gaseous Cr(CO)4(CNMe), name: tetracarbonyl(methyl isocyanide)chromium
functional: binary-encounter-Bethe (BEB) theory on G0W0 levels//ωB97X-D3(BJ)
remark: not checked against measurements
total electron-impact ionization cross section at 50 eV: 21.5 Å²
total electron-impact ionization cross section at 70 eV: 23.6 Å²
total electron-impact ionization cross section at 100 eV: 23.9 Å²
total electron-impact ionization cross section at 200 eV: 20.2 Å²
total electron-impact ionization cross section at 500 eV: 12.5 Å²
total electron-impact ionization cross section at 1000 eV: 7.75 Å²

gaseous Zn(NH2), name: amidozinc
functional: binary-encounter-Bethe (BEB) theory on G0W0 levels//ωB97X-D3(BJ)
remark: not checked against measurements
total electron-impact ionization cross section at 50 eV: 5.86 Å²
total electron-impact ionization cross section at 70 eV: 6.24 Å²
total electron-impact ionization cross section at 100 eV: 6.22 Å²
total electron-impact ionization cross section at 200 eV: 5.36 Å²
total electron-impact ionization cross section at 500 eV: 3.55 Å²
total electron-impact ionization cross section at 1000 eV: 2.30 Å²

gaseous PtMe3, name: trimethylplatinum
functional: binary-encounter-Bethe (BEB) theory on G0W0 levels//ωB97X-D3(BJ)
remark: not checked against measurements
total electron-impact ionization cross section at 50 eV: 17.4 Å²
total electron-impact ionization cross section at 70 eV: 18.0 Å²
total electron-impact ionization cross section at 100 eV: 17.4 Å²
total electron-impact ionization cross section at 200 eV: 13.7 Å²
total electron-impact ionization cross section at 500 eV: 8.00 Å²
total electron-impact ionization cross section at 1000 eV: 4.84 Å²

gaseous IrCp(chd), name: (1,3-cyclohexadiene)(cyclopentadienyl)iridium
functional: binary-encounter-Bethe (BEB) theory on G0W0 levels//ωB97X-D3(BJ)
remark: not checked against measurements
total electron-impact ionization cross section at 50 eV: 35.4 Å²
total electron-impact ionization cross section at 70 eV: 36.7 Å²
total electron-impact ionization cross section at 100 eV: 35.3 Å²
total electron-impact ionization cross section at 200 eV: 27.6 Å²
total electron-impact ionization cross section at 500 eV: 16.0 Å²
total electron-impact ionization cross section at 1000 eV: 9.68 Å²

gaseous HfCl(OH), name: chloro(hydroxo)hafnium
functional: binary-encounter-Bethe (BEB) theory on G0W0 levels//ωB97X-D3(BJ)
remark: not checked against measurements; the spin-orbit correction may lower a closed shell slightly too much
total electron-impact ionization cross section at 50 eV: 10.8 Å²
total electron-impact ionization cross section at 70 eV: 11.0 Å²
total electron-impact ionization cross section at 100 eV: 10.4 Å²
total electron-impact ionization cross section at 200 eV: 8.09 Å²
total electron-impact ionization cross section at 500 eV: 4.70 Å²
total electron-impact ionization cross section at 1000 eV: 2.84 Å²

gaseous Au(CNMe), name: (methyl isocyanide)gold
functional: binary-encounter-Bethe (BEB) theory on G0W0 levels//ωB97X-D3(BJ)
remark: not checked against measurements
total electron-impact ionization cross section at 50 eV: 13.9 Å²
total electron-impact ionization cross section at 70 eV: 14.4 Å²
total electron-impact ionization cross section at 100 eV: 14.0 Å²
total electron-impact ionization cross section at 200 eV: 11.3 Å²
total electron-impact ionization cross section at 500 eV: 6.71 Å²
total electron-impact ionization cross section at 1000 eV: 4.10 Å²

gaseous ZnMe, name: methylzinc
functional: binary-encounter-Bethe (BEB) theory on G0W0 levels//ωB97X-D3(BJ)
remark: not checked against measurements
total electron-impact ionization cross section at 50 eV: 6.61 Å²
total electron-impact ionization cross section at 70 eV: 6.91 Å²
total electron-impact ionization cross section at 100 eV: 6.76 Å²
total electron-impact ionization cross section at 200 eV: 5.64 Å²
total electron-impact ionization cross section at 500 eV: 3.64 Å²
total electron-impact ionization cross section at 1000 eV: 2.34 Å²

gaseous Zr(MeCp)2(OMe), name: methoxobis(methylcyclopentadienyl)zirconium
functional: binary-encounter-Bethe (BEB) theory on G0W0 levels//ωB97X-D3(BJ)
remark: not checked against measurements
total electron-impact ionization cross section at 50 eV: 39.7 Å²
total electron-impact ionization cross section at 70 eV: 41.5 Å²
total electron-impact ionization cross section at 100 eV: 40.0 Å²
total electron-impact ionization cross section at 200 eV: 31.4 Å²
total electron-impact ionization cross section at 500 eV: 18.3 Å²
total electron-impact ionization cross section at 1000 eV: 11.0 Å²

gaseous Zn(SiMe3), name: (trimethylsilyl)zinc
functional: binary-encounter-Bethe (BEB) theory on G0W0 levels//ωB97X-D3(BJ)
remark: not checked against measurements
total electron-impact ionization cross section at 50 eV: 16.7 Å²
total electron-impact ionization cross section at 70 eV: 17.2 Å²
total electron-impact ionization cross section at 100 eV: 16.5 Å²
total electron-impact ionization cross section at 200 eV: 13.0 Å²
total electron-impact ionization cross section at 500 eV: 7.83 Å²
total electron-impact ionization cross section at 1000 eV: 4.85 Å²

gaseous Rh(CO)4, name: tetracarbonylrhodium
functional: binary-encounter-Bethe (BEB) theory on G0W0 levels//ωB97X-D3(BJ)
remark: not checked against measurements
total electron-impact ionization cross section at 50 eV: 16.0 Å²
total electron-impact ionization cross section at 70 eV: 17.6 Å²
total electron-impact ionization cross section at 100 eV: 17.9 Å²
total electron-impact ionization cross section at 200 eV: 15.2 Å²
total electron-impact ionization cross section at 500 eV: 9.42 Å²
total electron-impact ionization cross section at 1000 eV: 5.85 Å²

gaseous Zr(SiMe3)(OMe)3, name: trimethoxo(trimethylsilyl)zirconium
functional: binary-encounter-Bethe (BEB) theory on G0W0 levels//ωB97X-D3(BJ)
remark: not checked against measurements
total electron-impact ionization cross section at 50 eV: 32.4 Å²
total electron-impact ionization cross section at 70 eV: 34.1 Å²
total electron-impact ionization cross section at 100 eV: 33.0 Å²
total electron-impact ionization cross section at 200 eV: 26.2 Å²
total electron-impact ionization cross section at 500 eV: 15.3 Å²
total electron-impact ionization cross section at 1000 eV: 9.29 Å²

gaseous Te(NEt2)(OH), name: (diethylamido)(hydroxo)tellurium
functional: binary-encounter-Bethe (BEB) theory on G0W0 levels//ωB97X-D3(BJ)
remark: not checked against measurements
total electron-impact ionization cross section at 50 eV: 20.7 Å²
total electron-impact ionization cross section at 70 eV: 21.7 Å²
total electron-impact ionization cross section at 100 eV: 20.9 Å²
total electron-impact ionization cross section at 200 eV: 16.3 Å²
total electron-impact ionization cross section at 500 eV: 9.49 Å²
total electron-impact ionization cross section at 1000 eV: 5.73 Å²

gaseous WCp2H, name: bis(cyclopentadienyl)hydridotungsten
functional: binary-encounter-Bethe (BEB) theory on G0W0 levels//ωB97X-D3(BJ)
remark: not checked against measurements
total electron-impact ionization cross section at 50 eV: 31.9 Å²
total electron-impact ionization cross section at 70 eV: 32.8 Å²
total electron-impact ionization cross section at 100 eV: 31.3 Å²
total electron-impact ionization cross section at 200 eV: 24.2 Å²
total electron-impact ionization cross section at 500 eV: 14.0 Å²
total electron-impact ionization cross section at 1000 eV: 8.41 Å²

gaseous Rh(iPr-amd), name: (N,N'-diisopropylacetamidinato)rhodium
functional: binary-encounter-Bethe (BEB) theory on G0W0 levels//ωB97X-D3(BJ)
remark: not checked against measurements; a ground state's spin is unsure; spin-contaminated
total electron-impact ionization cross section at 50 eV: 36.2 Å²
total electron-impact ionization cross section at 70 eV: 37.8 Å²
total electron-impact ionization cross section at 100 eV: 36.5 Å²
total electron-impact ionization cross section at 200 eV: 28.9 Å²
total electron-impact ionization cross section at 500 eV: 16.9 Å²
total electron-impact ionization cross section at 1000 eV: 10.3 Å²

gaseous BiS, name: bismuth monosulfide
functional: binary-encounter-Bethe (BEB) theory on G0W0 levels//ωB97X-D3(BJ)
remark: not checked against measurements
total electron-impact ionization cross section at 50 eV: 9.94 Å²
total electron-impact ionization cross section at 70 eV: 9.56 Å²
total electron-impact ionization cross section at 100 eV: 8.57 Å²
total electron-impact ionization cross section at 200 eV: 6.07 Å²
total electron-impact ionization cross section at 500 eV: 3.26 Å²
total electron-impact ionization cross section at 1000 eV: 1.91 Å²

gaseous GaMe(NMe2), name: (dimethylamido)(methyl)gallium
functional: binary-encounter-Bethe (BEB) theory on G0W0 levels//ωB97X-D3(BJ)
remark: not checked against measurements
total electron-impact ionization cross section at 50 eV: 14.8 Å²
total electron-impact ionization cross section at 70 eV: 15.5 Å²
total electron-impact ionization cross section at 100 eV: 15.1 Å²
total electron-impact ionization cross section at 200 eV: 12.1 Å²
total electron-impact ionization cross section at 500 eV: 7.26 Å²
total electron-impact ionization cross section at 1000 eV: 4.50 Å²

gaseous Cu(Me-amd)2, name: bis(N,N'-dimethylacetamidinato)copper
functional: binary-encounter-Bethe (BEB) theory on G0W0 levels//ωB97X-D3(BJ)
remark: not checked against measurements
total electron-impact ionization cross section at 50 eV: 33.4 Å²
total electron-impact ionization cross section at 70 eV: 35.7 Å²
total electron-impact ionization cross section at 100 eV: 35.2 Å²
total electron-impact ionization cross section at 200 eV: 28.9 Å²
total electron-impact ionization cross section at 500 eV: 17.6 Å²
total electron-impact ionization cross section at 1000 eV: 10.9 Å²

gaseous MgCl(NEt2), name: chloro(diethylamido)magnesium
functional: binary-encounter-Bethe (BEB) theory on G0W0 levels//ωB97X-D3(BJ)
remark: not checked against measurements
total electron-impact ionization cross section at 50 eV: 19.8 Å²
total electron-impact ionization cross section at 70 eV: 20.6 Å²
total electron-impact ionization cross section at 100 eV: 19.7 Å²
total electron-impact ionization cross section at 200 eV: 15.3 Å²
total electron-impact ionization cross section at 500 eV: 8.78 Å²
total electron-impact ionization cross section at 1000 eV: 5.28 Å²

gaseous Pt(OH)(Me-amd), name: (N,N'-dimethylacetamidinato)(hydroxo)platinum
functional: binary-encounter-Bethe (BEB) theory on Hartree-Fock orbitals with an ωB97M-V threshold
remark: not checked against measurements
total electron-impact ionization cross section at 50 eV: 19.8 Å²
total electron-impact ionization cross section at 70 eV: 21.3 Å²
total electron-impact ionization cross section at 100 eV: 21.2 Å²
total electron-impact ionization cross section at 200 eV: 17.3 Å²
total electron-impact ionization cross section at 500 eV: 10.4 Å²
total electron-impact ionization cross section at 1000 eV: 6.40 Å²

gaseous AlH(NEtMe2), name: (ethyldimethylamine)hydridoaluminium
functional: binary-encounter-Bethe (BEB) theory on G0W0 levels//ωB97X-D3(BJ)
remark: not checked against measurements
total electron-impact ionization cross section at 50 eV: 18.5 Å²
total electron-impact ionization cross section at 70 eV: 18.9 Å²
total electron-impact ionization cross section at 100 eV: 17.9 Å²
total electron-impact ionization cross section at 200 eV: 13.6 Å²
total electron-impact ionization cross section at 500 eV: 7.79 Å²
total electron-impact ionization cross section at 1000 eV: 4.67 Å²

gaseous Mo(CO)5(PH3), name: pentacarbonyl(phosphine)molybdenum
functional: binary-encounter-Bethe (BEB) theory on G0W0 levels//ωB97X-D3(BJ)
remark: not checked against measurements
total electron-impact ionization cross section at 50 eV: 24.1 Å²
total electron-impact ionization cross section at 70 eV: 26.0 Å²
total electron-impact ionization cross section at 100 eV: 25.8 Å²
total electron-impact ionization cross section at 200 eV: 21.2 Å²
total electron-impact ionization cross section at 500 eV: 12.8 Å²
total electron-impact ionization cross section at 1000 eV: 7.86 Å²

gaseous As(NH2), name: amidoarsenic
functional: binary-encounter-Bethe (BEB) theory on G0W0 levels//ωB97X-D3(BJ)
remark: not checked against measurements; a ground state's spin is unsure
total electron-impact ionization cross section at 50 eV: 7.10 Å²
total electron-impact ionization cross section at 70 eV: 7.17 Å²
total electron-impact ionization cross section at 100 eV: 6.72 Å²
total electron-impact ionization cross section at 200 eV: 5.07 Å²
total electron-impact ionization cross section at 500 eV: 2.86 Å²
total electron-impact ionization cross section at 1000 eV: 1.71 Å²

gaseous Si(NiPr2), name: (diisopropylamido)silicon
functional: binary-encounter-Bethe (BEB) theory on G0W0 levels//ωB97X-D3(BJ)
remark: not checked against measurements
total electron-impact ionization cross section at 50 eV: 23.1 Å²
total electron-impact ionization cross section at 70 eV: 23.9 Å²
total electron-impact ionization cross section at 100 eV: 22.9 Å²
total electron-impact ionization cross section at 200 eV: 17.7 Å²
total electron-impact ionization cross section at 500 eV: 10.2 Å²
total electron-impact ionization cross section at 1000 eV: 6.13 Å²

gaseous TeH(tBu), name: (tert-butyl)hydridotellurium
functional: binary-encounter-Bethe (BEB) theory on G0W0 levels//ωB97X-D3(BJ)
remark: not checked against measurements
total electron-impact ionization cross section at 50 eV: 17.5 Å²
total electron-impact ionization cross section at 70 eV: 17.9 Å²
total electron-impact ionization cross section at 100 eV: 16.9 Å²
total electron-impact ionization cross section at 200 eV: 12.8 Å²
total electron-impact ionization cross section at 500 eV: 7.24 Å²
total electron-impact ionization cross section at 1000 eV: 4.33 Å²

gaseous Cr(PF3)3, name: tris(trifluorophosphine)chromium
functional: binary-encounter-Bethe (BEB) theory on G0W0 levels//ωB97X-D3(BJ)
remark: not checked against measurements; a ground state's spin is unsure
total electron-impact ionization cross section at 50 eV: 18.6 Å²
total electron-impact ionization cross section at 70 eV: 21.5 Å²
total electron-impact ionization cross section at 100 eV: 22.6 Å²
total electron-impact ionization cross section at 200 eV: 20.4 Å²
total electron-impact ionization cross section at 500 eV: 13.3 Å²
total electron-impact ionization cross section at 1000 eV: 8.43 Å²

gaseous RuH(PF3)2, name: hydridobis(trifluorophosphine)ruthenium
functional: binary-encounter-Bethe (BEB) theory on G0W0 levels//ωB97X-D3(BJ)
remark: not checked against measurements
total electron-impact ionization cross section at 50 eV: 16.3 Å²
total electron-impact ionization cross section at 70 eV: 18.3 Å²
total electron-impact ionization cross section at 100 eV: 18.9 Å²
total electron-impact ionization cross section at 200 eV: 16.4 Å²
total electron-impact ionization cross section at 500 eV: 10.5 Å²
total electron-impact ionization cross section at 1000 eV: 6.57 Å²

gaseous Ge(SH), name: (sulfanyl)germanium
functional: binary-encounter-Bethe (BEB) theory on G0W0 levels//ωB97X-D3(BJ)
remark: not checked against measurements
total electron-impact ionization cross section at 50 eV: 8.76 Å²
total electron-impact ionization cross section at 70 eV: 8.52 Å²
total electron-impact ionization cross section at 100 eV: 7.72 Å²
total electron-impact ionization cross section at 200 eV: 5.53 Å²
total electron-impact ionization cross section at 500 eV: 3.00 Å²
total electron-impact ionization cross section at 1000 eV: 1.76 Å²

gaseous SnEt2Cl, name: chlorodiethyltin
functional: binary-encounter-Bethe (BEB) theory on G0W0 levels//ωB97X-D3(BJ)
remark: not checked against measurements
total electron-impact ionization cross section at 50 eV: 19.8 Å²
total electron-impact ionization cross section at 70 eV: 20.4 Å²
total electron-impact ionization cross section at 100 eV: 19.3 Å²
total electron-impact ionization cross section at 200 eV: 14.7 Å²
total electron-impact ionization cross section at 500 eV: 8.35 Å²
total electron-impact ionization cross section at 1000 eV: 4.99 Å²

gaseous ZnMe(OPh), name: methyl(phenoxo)zinc
functional: binary-encounter-Bethe (BEB) theory on G0W0 levels//ωB97X-D3(BJ)
remark: not checked against measurements
total electron-impact ionization cross section at 50 eV: 20.2 Å²
total electron-impact ionization cross section at 70 eV: 21.5 Å²
total electron-impact ionization cross section at 100 eV: 21.3 Å²
total electron-impact ionization cross section at 200 eV: 17.5 Å²
total electron-impact ionization cross section at 500 eV: 10.7 Å²
total electron-impact ionization cross section at 1000 eV: 6.69 Å²